perovskite compound LaAlO₃, (001) film at +2% biaxial strain, space group Imma, pseudocubic axes a ≤ b by r²SCAN+rVV10 (remark: not checked against measurements) → lattice constant a 3.856 Å, unit-cell dimension b 3.856 Å, c 3.722 Å, V_f.u. 55.35 Å³, average M–X–M angle between connected octahedra 169.2 degrees
Bi₂Nb₃S₆ (P6₃/mcm, #193) by DFT-r2SCAN → lattice constant a 5.779 Å, c 17.395 Å
ZB Al₀.₇₅Sc₀.₂₅N containing 16.7% indium (cation basis), zero pressure, one Al₂₈Sc₁₂In₈N₄₈ SQS by DFT (LDA) (remark: not checked against measurements) → a 4.552 Å
rutile TiO₂ with 2 Ti replaced by Al and 1 oxygen vacancy in a supercell of 8 formula units, lowest-energy configuration found, (001) film under -1% biaxial strain, space group Cm, ideal rutile axes with a ≤ b by DFT (LDA) (remark: not checked against measurements) → lattice constant a 4.459 Å, unit-cell dimension b 4.459 Å, c 2.948 Å, V_f.u. 29.30 Å³, largest departure of a unit-cell angle from 90° 1.7 degrees